Simulation summary

trigonal PtS₃TeV (P3m1) / PBEsol+DMFT / calculated band gap: 0.0 eV
hexagonal GaNaSi (P6₃/mmc) / GW (G0W0@HSE06) / calculated band gap: 0.8 eV
monoclinic BaRb₂S₄Th (P2/m), constrained to the Rb₂BaThSe₄ lattice / HISS / calculated band gap: 3.6 eV
VGeSb (I4mm) / HSEsol / calculated band gap: 0.0 eV
tetragonal Ga₂MgN₄Si (I4̄2m), (001) in-plane biaxial strain of -3% / r²SCAN / calculated band gap: 3.6 eV
La4CdNiO4 (Cmmm) / GGA-PBEsol / calculated band gap: 0.0 eV
rhombohedral GeO₆TiZn₂ (R3) / HSE / calculated band gap: 4.4 eV
Hf4ZnGaC2 (P-6m2) / TPSS / calculated band gap: 0.0 eV